Calculated properties

amorphous oxide with a metal composition of In:Ga:Zn = 3:2:1, O atom (bonded to 1 In and 2 Ga; 2.86 Å from the defect) at an O vacancy (charge +2; the missing O was bonded to 2 In, 1 Ga and 1 Zn; nearest metals In at 2.5 Å, Zn at 2.5 Å, In at 2.6 Å, Ga at 3.1 Å and Ga at 3.1 Å) by LAK on r²SCAN geometries (remark: such values missed their lab check; a learned potential made the glass; the sign means little, as η is near 1) -> quadrupole coupling C_Q of ¹⁷O 4.33 MHz